Computed values

DFT-LDA gives Nb4Ru3Mo2 in P-3m1 (remark: doubtful: the average over energy may be far from the value at the Fermi level itself, and can even change the other way) an electronic DOS in a window of about ±0.2 eV centered on the Fermi energy of 0.990 states/eV per atom.
WC gives SrPtAs in I4_1md an electronic DOS in a window of about ±0.2 eV centered on the Fermi energy of 0.397 states/eV per atom.
HSE06 hybrid DFT gives Hf3Sb in Pm-3m an electronic DOS in a window of about ±0.2 eV centered on the Fermi energy of 0.858 states/eV per atom and a mean magnitude of the group velocity on the Fermi surface of 3.334 10⁵ m/s.
AM05 gives V6AlGa in Pm-3 an electronic DOS in a window of about ±0.2 eV centered on the Fermi energy of 1.878 states/eV per atom.